When orthorhombic Al3 Mn1 Sc4 in #47 is calculated with r2SCAN, the Drude plasma frequency is 2.90 eV, the rms band velocity at the Fermi level is 3.21 ×10⁵ m/s, the product of electrical resistivity ρ and carrier mean free path λ is 20.8 ×10⁻¹⁶ Ω m², the minimum plasma frequency is 1.62 eV, the maximum plasma frequency is 3.53 eV and the figure of merit ρλ along the optimal transport axis is 15.1 ×10⁻¹⁶ Ω m².